DFT results

## GaNaSe2O8 [C2/m]
HSE06 results
bulk modulus: 37 GPa

## Ni3PtGe2Si2 [Amm2]
PBEsol results
bulk modulus: 173 GPa

## AuNa4I2Cl [P2/m]
MACE-MPA-0+D3(BJ) (machine-learned potential) results
bulk modulus: 20 GPa

## Ga3AlP3As [Pm]
r²SCAN results
bulk modulus: 84 GPa

## VCuAl [P4/nmm]
MACE-MPA-0 (machine-learned potential) results
bulk modulus: 138 GPa

## pyrite-type ruthenium ditelluride
PBEsol results
bulk modulus: 132 GPa

## NbOIBr2 [C2]
HSE06+D3(BJ) results
bulk modulus: 19 GPa

## Co8Lu3Yb [P-4m2]
MACE-MPA-0 (machine-learned potential) results
bulk modulus: 125 GPa

## CdMnSr2O2Se2 [Cm]
PBEsol results
bulk modulus: 58 GPa

## Hg2Cd4S4TeSe [P1]
PET-MAD-S 1.6 (machine-learned potential) results
bulk modulus: 51 GPa

## Ga2B3As3Sb2 [Imm2]
PET-MAD-S 1.6 (machine-learned potential) results
bulk modulus: 91 GPa

## SrBaLi2Sb2 [P-4m2]
SevenNet-l3i5 (machine-learned potential) results
remark: doubtful: the cell is unstable against strain in DFT
bulk modulus: 29 GPa